crystal, space group, case, theory, remark, result
Ti2TaIr, P4/mmm, "(110) surface, 8.7 Å film", r²SCAN, -, surface energy 2.27 J/m2
Zr3RuRh2, P4/mmm, "neutral Rh-on-Ru antisite, 24-atom cell, from the pure elements", optB86b-vdW, doubtful: it includes the strain energy of another functional's geometry, defect formation energy -0.18 eV